[PBE] MgAl2N2(11-20) surface [R-3m], 6.1 Å thick film: surface energy = 1.69 J/m2
[rigid-ion Morse (force field)] LiCuO(110) surface [I4/mmm], 18.1 Å thick film: surface energy = 0.32 J/m2
[PBEsol] Ta2Ga3(100) surface [P4/m], 9.5 Å thick film: surface energy = 1.76 J/m2
[PBEsol] zirconium nitride(10-10) surface [P63/mmc], 5.5 Å thick film: surface energy = 2.30 J/m2
[PET-MAD-S 1.6 (machine-learned potential)] Pt3Hg [Pm-3m], (111) surface, 11.6 Å film: surface energy = 1.15 J/m2
[PBEsol] WMo2Si6(001) surface [C222], 19.7 Å thick film: surface energy = 2.21 J/m2
[PBE+D3] Ga2AlP3(11-20) surface [P3m1], 7.7 Å thick film (remark: doubtful: it includes the strain energy of another functional's geometry): surface energy = 1.02 J/m2
[SevenNet-l3i5 (machine-learned potential)] ordered In0.4Al0.6As(100) surface [I-4m2], 8.3 Å thick film: surface energy = 0.54 J/m2